According to mBEEF, TaRuSi (P$\bar{6}$m2, no. 187) has a calculated electronic band gap of 0.00 eV. Experiment gives TaRuSi (oI36, Ima2) a band gap of 0 eV (a metal, no gap).